Computed values

Sr$_2$RuCdO$_6$ [C2/m] / DFT-PBEsol / V/N: 13.2 Å³ per atom
Ga$_4$As$_2$BiP [I-4], under biaxial strain of -0.8% in the (110) plane / DFT-PBEsol / V/N: 23.7 Å³ per atom
Rb$_2$Mg$_2$H$_4$ClF [I4/mmm] / SG4 / V/N: 15.8 Å³ per atom
Ba2CoAgC [P4/mmm], at 1.5 GPa / DFT (r2SCAN) / V/N: 24.3 Å³ per atom
WFe$_5$ [P-62m] / hybrid DFT (HSE06) / V/N: 10.7 Å³ per atom
Ga$_2$Al$_5$As$_2$Sb$_5$ [R3m], uniaxial strain ε = -1.2% along [0001] / DFT-PBEsol / V/N: 27.0 Å³ per atom
LaFe2Ge2 [I4/mmm], +0.8% uniaxial strain along [100] / DFT-PBEsol / V/N: 16.7 Å³ per atom
MgScNO [P4/mmm], uniaxial strain ε = -2.4% along [001] / DFT (r2SCAN) / V/N: 10.5 Å³ per atom
Hf2GaN [R3m], at 7.5 GPa / MACE-MPA-0 (machine-learned potential) / V/N: 14.9 Å³ per atom
Al3P2As [I-4m2], +3% biaxial strain in the (001) plane / GFN1-xTB (tight binding) / V/N: 22.0 Å³ per atom
In$_2$AlP$_2$As [P3m1], under biaxial strain of -1.5% in the (0001) plane / TM / V/N: 23.9 Å³ per atom
CuSiP$_2$ [I-42d] / DFT-PBEsol / V/N: 17.5 Å³ per atom